Computed values

amorphous InGaZnO4 (quenching rate = 270 K/ps) with one O atom replaced by N, fourfold oxygen site, bonds before substitution 2.00 and 2.00 Å to Zn, 2.09 Å to In and 2.26 Å to Ga, εF at the CBM, ½N2 and ½O2 as references | HSE06 (relaxed in HSE06) (remark: a learned potential made the glass; not checked against measurements, and a related check on crystals missed; one site in one model) | energy of formation for charge state 0 4.35 eV | energy of formation for charge state -1 3.85 eV
otherwise hydrogen-saturated 2×1 silicon (001) surface, band of the symmetric Ge-H stretch of GeH3 bonded to Ge (one mode per cell) at the reacting site after the step Ge2H6(g) → GeH3* + GeH3* (at neighbouring atoms of two dimers in one row (bare Si and bare Ge)), 2.4 nm² surface cell | DFT (PBEsol) (remark: the product may have lower forms) | harmonic vibrational frequency 2057 1/cm